vdW-DF predicts that Au_{Pt} (next to 8 Pt and 4 W) in WPt6Ni [P4/mmm] (substituted fraction x = 1/24) has a DOS near EF (about ±0.4 eV) of 1.087 states/eV per atom, a DOS spin polarization near EF of -20.29 %, a M_tot per cell of 3.133 μB and a largest single-site spin moment (m_max) of 0.529 μB.
rev-vdW-DF2 gives Sr5Ge3 [I4/mcm] a DOS near EF (about ±0.4 eV) of 0.542 states/eV per atom.
optB88-vdW predicts that AgIn4 [I4/m] has a DOS near EF (about ±0.2 eV) of 0.452 states/eV per atom.
DFT-HSE06 gives Bi substituting for Zr in ZrTi2N3 [P-3m1] (1 in 8) a DOS near EF (about ±0.4 eV) of 0.305 states/eV per atom.
HSEsol gives the (110) surface of plattnerite (lead dioxide) (thickness t = 10.6 Å) an ionization energy of 8.10 eV.
DFT-r2SCAN predicts that CoNiCuAl3 [P4mm] has a total magnetic moment per atom of 0.09 Bohr magnetons per atom.
DFT-r2SCAN gives Ti5CrN6(010) [C2/m] (thickness t = 4.4 Å) (remark: not the ground state) a calculated electronic band gap of 0.00 eV.
SevenNet-0 (machine-learned potential) predicts that HfPtZn [P-62m] has a shear modulus (VRH average) of 16.38 GPa, a VRH Young's modulus of 47.43 GPa, a single-crystal elastic constant C11 of 195.8 GPa, a single-crystal elastic constant C12 of 171.5 GPa, a single-crystal elastic constant C13 of 143.4 GPa and a single-crystal elastic constant C33 of 142.3 GPa.
DFT-r2SCAN predicts that In2Ga3As2Sb3(100) [Imm2] (thickness t = 6.5 Å) has an ionization energy of 4.74 eV.
DFT-PBEsol gives K2MgGeS4 [C2] (remark: doubtful) a directionally averaged hole effective mass (harmonic mean) of 1.659 m0.
DFT-PBEsol gives the (010) surface of NbMo4 [Fmmm] (9.0 Å film) a surface energy σ of 2.98 J/m^2.
r²SCAN+SOC gives neutral Pd_{Mg} in SrMgPdZn [R3m] (32-atom supercell, referenced to the pure elements) (remark: doubtful: it includes the strain energy of another functional's geometry) an energy of formation of -0.49 eV.